Calculated properties

α-cristobalite SiO2(101) with 4.9 F per nm², etch step (*O)SiF3 + F(g) → *O• + SiF4(g) (F• breaking the last Si-O back bond, from the Si side; once the site has reacted with 2 HF), 1.63 nm² cell | RPBE//r²SCAN+rVV10 (remark: not checked against measurements) | initial-state adsorption energy E$_{ads}$ (negative values indicate binding): 0.04 eV | overall reaction energy, separated reactants to separated products: -1.38 eV | E(adsorbed products) − E(separated reactants): -1.26 eV | reaction energy of the product desorption step: -0.12 eV